Calculations on H2CdF4 (C2/m, No. 12) (at 5 GPa) with LDA yield an electron effective mass of 0.46 m_e.
Calculations on Mg2HfGeO6 (R3, No. 146) (R3 order with 23% unlike pairs) with SCAN (remark: doubtful: it includes the strain energy of another functional's geometry) yield a relative energy vs. the R3 ordering with 46% heteroatomic pairs of 67.95 meV atom⁻¹.
With r²SCAN, we obtain for Au7Co (Fm-3m) (remark: not the ground state) a compression modulus of 153 GPa.
With BEEF-vdW, we obtain for Ba2Y2O4IBr (P4mm, No. 99) a computed E_gap of 2.72 eV.
Calculations on AsN9 (R-3) with HSE06+D3 yield an electron effective mass of 4.03 m_e.
Calculations on Mg3SnSi2O8 (C2/m) (+1% biaxial strain in the (100) plane) with PBEsol yield an atomic volume of 12.1 Å³/atom.
With MACE-MPA-0 (machine-learned potential), we obtain for Nb5Ru (P4/mmm, No. 123) (+1% biaxial strain in the (001) plane) a strain-induced change in total energy of 3.994 meV atom⁻¹ and an avg. in-plane stress (+ = tension) of 3.630 GPa.
With r2SCAN+rVV10, we obtain for Ta4Te5S3 (Cm, No. 8) a density of states within about 0.4 eV of the Fermi energy of 0.588 states/eV per atom.
With HSE12, we obtain for Co2Ru4Ni6Cu3 (C2/m, No. 12) a computed E_gap of 0.00 eV.
With PET-OMat-S (machine-learned potential), we obtain for Cr2MoVN4 (P-6m2, No. 187) (P-6m2 order with 9% unlike pairs) a Debye temperature from elastic constants of 873.7 K.
Calculations on Cs3Na3Bi2 (P3m1, No. 156) with r²SCAN (remark: doubtful: the gap is so narrow that the bands may be crossed or inverted) yield a computed minimum direct band gap of 0.136 eV.
With AM05, we obtain for Mg3La4Ag (P4/mmm, No. 123) a density of states within about 0.2 eV of the Fermi energy of 1.041 states/eV per atom.